[rev-vdW-DF2] Mo((CH3)3CN)2Cl2 adsorbed on Mo(110) precovered with 11.4 H per nm², in-plane cell area 1.75 nm² (remark: this method missed its lab check on clean surfaces; an adsorbed state may be short-lived; it may split as it lands): change in adsorption energy from the clean surface (positive if weaker) = 1.30 eV